DFT results

| Formula | Space group | Case | Theory | Surface energy σ [J m⁻²] |
|---|---|---|---|---|
| (11-20)-oriented ordered PbS0.5Se0.5 surface | R-3m | 4.3 Å thick film | GGA-PBE | 0.19 |